DFT results

Within Boltzmann equation in r2SCAN, B2 N1 P1 in I-42d, no. 122 (temperature: 300, grain: 20) is found to have a Tr(κL)/3 at room temperature from DFT (r2SCAN) and the Boltzmann transport equation of 178.57 W m⁻¹ K⁻¹, a worst-direction phonon thermal conductivity kph at room temperature (Boltzmann transport, r2SCAN) of 165.48 W m⁻¹ K⁻¹, a ratio of maximum to minimum directional lattice thermal conductivity at room temperature from the Boltzmann transport equation with the r2SCAN functional of 1.12, an average phonon broadening relative to mode frequency at room temperature from the BTE with the r2SCAN functional of 0.16 %, a r2SCAN BTE coherent share of κ_lat at room temperature of 0.23 % and a direction-averaged κL (r2SCAN, 300 K, 20 nm grains) of 23.1 W m⁻¹ K⁻¹. B1 Cu1 O2 in I-4m2, no. 119 (temperature: 300, grain: 20) was studied in Boltzmann equation in r2SCAN, where its Tr(κL)/3 at room temperature from DFT (r2SCAN) and the Boltzmann transport equation equals 97.72 W m⁻¹ K⁻¹, its worst-direction phonon thermal conductivity kph at room temperature (Boltzmann transport, r2SCAN) equals 59.26 W m⁻¹ K⁻¹, its ratio of maximum to minimum directional lattice thermal conductivity at room temperature from the Boltzmann transport equation with the r2SCAN functional equals 1.97, its average phonon broadening relative to mode frequency at room temperature from the BTE with the r2SCAN functional equals 0.63 %, its r2SCAN BTE coherent share of κ_lat at room temperature equals 0.32 % and its direction-averaged κL (r2SCAN, 300 K, 20 nm grains) equals 27.4 W m⁻¹ K⁻¹. Within Boltzmann equation in r2SCAN+rVV10, α-SnS (temperature: 300) is found to have a Tr(κL)/3 at room temperature from DFT (r2SCAN) and the Boltzmann transport equation of 2.47 W m⁻¹ K⁻¹, a worst-direction phonon thermal conductivity kph at room temperature (Boltzmann transport, r2SCAN) of 1.43 W m⁻¹ K⁻¹, a ratio of maximum to minimum directional lattice thermal conductivity at room temperature from the Boltzmann transport equation with the r2SCAN functional of 2.93, an average phonon broadening relative to mode frequency at room temperature from the BTE with the r2SCAN functional of 2.20 % and a r2SCAN BTE coherent share of κ_lat at room temperature of 4.52 %. In the lab, it shows a thermal conductivity of 3.03 W/(m K) (single crystal, 298 K, lattice part, before Se alloying). Ga1 Se3 in P-1, no. 2 (temperature: 300) was studied in Boltzmann equation in r2SCAN+rVV10 (remark: relaxed again to a c axis 7% shorter than its try's), where its Tr(κL)/3 at room temperature from DFT (r2SCAN) and the Boltzmann transport equation equals 0.98 W m⁻¹ K⁻¹, its worst-direction phonon thermal conductivity kph at room temperature (Boltzmann transport, r2SCAN) equals 0.29 W m⁻¹ K⁻¹, its ratio of maximum to minimum directional lattice thermal conductivity at room temperature from the Boltzmann transport equation with the r2SCAN functional equals 5.25, its average phonon broadening relative to mode frequency at room temperature from the BTE with the r2SCAN functional equals 2.10 % and its r2SCAN BTE coherent share of κ_lat at room temperature equals 8.76 %. Within Boltzmann equation in r2SCAN, Cr2 Mg1 O4 in Fd-3m, no. 227 (temperature: 300) (remark: without scattering by spins) is found to have a Tr(κL)/3 at room temperature from DFT (r2SCAN) and the Boltzmann transport equation of 54.87 W m⁻¹ K⁻¹, a worst-direction phonon thermal conductivity kph at room temperature (Boltzmann transport, r2SCAN) of 54.87 W m⁻¹ K⁻¹ and a ratio of maximum to minimum directional lattice thermal conductivity at room temperature from the Boltzmann transport equation with the r2SCAN functional of 1.00. Within Boltzmann equation in r2SCAN, Al2 Mg1 O4 in Imma, no. 74 (temperature: 300, grain: 20) is found to have a Tr(κL)/3 at room temperature from DFT (r2SCAN) and the Boltzmann transport equation of 47.32 W m⁻¹ K⁻¹, a worst-direction phonon thermal conductivity kph at room temperature (Boltzmann transport, r2SCAN) of 46.27 W m⁻¹ K⁻¹, a ratio of maximum to minimum directional lattice thermal conductivity at room temperature from the Boltzmann transport equation with the r2SCAN functional of 1.04, an average phonon broadening relative to mode frequency at room temperature from the BTE with the r2SCAN functional of 0.55 %, a r2SCAN BTE coherent share of κ_lat at room temperature of 1.44 % and a direction-averaged κL (r2SCAN, 300 K, 20 nm grains) of 12.2 W m⁻¹ K⁻¹. Experimentally, Al2 Mg1 O4 (Fd-3m) has a thermal conductivity of 15 W/(m K) (ceramic). Ba2 Ge4 Mg3 Pb2 S16 Tl2 in I-42d, no. 122 (temperature: 300) was studied in Boltzmann equation in r2SCAN, where its Tr(κL)/3 at room temperature from DFT (r2SCAN) and the Boltzmann transport equation equals 0.39 W m⁻¹ K⁻¹, its worst-direction phonon thermal conductivity kph at room temperature (Boltzmann transport, r2SCAN) equals 0.33 W m⁻¹ K⁻¹, its ratio of maximum to minimum directional lattice thermal conductivity at room temperature from the Boltzmann transport equation with the r2SCAN functional equals 1.26, its average frequency-normalised phonon broadening at room temperature at the r2SCAN level equals 6.3 % and its r2SCAN coherence fraction κC/(κP + κC) at room temperature equals 60 %. Al1 O4 Sb1 in Cmmm, no. 65 (temperature: 300) was studied in Boltzmann equation in r2SCAN, where its Tr(κL)/3 at room temperature from DFT (r2SCAN) and the Boltzmann transport equation equals 43.91 W m⁻¹ K⁻¹, its worst-direction phonon thermal conductivity kph at room temperature (Boltzmann transport, r2SCAN) equals 27.69 W m⁻¹ K⁻¹, its ratio of maximum to minimum directional lattice thermal conductivity at room temperature from the Boltzmann transport equation with the r2SCAN functional equals 2.11, its average phonon broadening relative to mode frequency at room temperature from the BTE with the r2SCAN functional equals 0.76 % and its r2SCAN BTE coherent share of κ_lat at room temperature equals 0.62 %. Within Boltzmann equation in r2SCAN+rVV10, ordered Ga0.25Al0.75Sb in P-43m, no. 215 (temperature: 300) is found to have a Tr(κL)/3 at room temperature from DFT (r2SCAN) and the Boltzmann transport equation of 41.29 W m⁻¹ K⁻¹, a worst-direction phonon thermal conductivity kph at room temperature (Boltzmann transport, r2SCAN) of 41.29 W m⁻¹ K⁻¹, a ratio of maximum to minimum directional lattice thermal conductivity at room temperature from the Boltzmann transport equation with the r2SCAN functional of 1.00, a mean fractional phonon linewidth ⟨Γ/ω⟩ at room temperature from vdW-corrected r²SCAN of 0.3 % and a r2SCAN BTE coherent share of κ_lat at room temperature of 0.39 %. Within Boltzmann equation in r2SCAN+rVV10, ordered In0.25Ga0.75S in Pnma, no. 62 (temperature: 300) is found to have a Tr(κL)/3 at room temperature from DFT (r2SCAN) and the Boltzmann transport equation of 7.44 W m⁻¹ K⁻¹, a minimum over directions of the lattice thermal conductivity (LTC) at room temperature using r²SCAN with a dispersion correction of 3.27 W m⁻¹ K⁻¹, a maximum-to-minimum directional phonon thermal conductivity ratio at room temperature from vdW-corrected r²SCAN of 4.7, a mean fractional phonon linewidth ⟨Γ/ω⟩ at room temperature from vdW-corrected r²SCAN of 0.8 % and a r2SCAN BTE coherent share of κ_lat at room temperature of 2.00 %. Within Boltzmann equation in r2SCAN+rVV10, S1 Se2 in P2_1/c, no. 14 (temperature: 300) (remark: relaxed again to a b axis 6% shorter than its try's) is found to have a Tr(κL)/3 at room temperature from DFT (r2SCAN) and the Boltzmann transport equation of 1.00 W m⁻¹ K⁻¹, an average phonon broadening relative to mode frequency at room temperature from the BTE with the r2SCAN functional of 3.85 % and a r2SCAN BTE coherent share of κ_lat at room temperature of 11.51 %. Within Boltzmann equation in r2SCAN, Ca1 Co2 Sb3 Ti1 V1 in P3m1, no. 156 (temperature: 300) is found to have a Tr(κL)/3 at room temperature from DFT (r2SCAN) and the Boltzmann transport equation of 7.34 W m⁻¹ K⁻¹, a r2SCAN phonon thermal conductivity κph in the direction of poorest heat conduction at room temperature of 4.26 W m⁻¹ K⁻¹, a ratio of the largest to the smallest principal lattice thermal conductivity at room temperature calculated with r2SCAN of 2.1, an average frequency-normalised phonon broadening at room temperature at the r2SCAN level of 0.7 % and a r2SCAN BTE coherent share of κ_lat at room temperature of 1.36 %.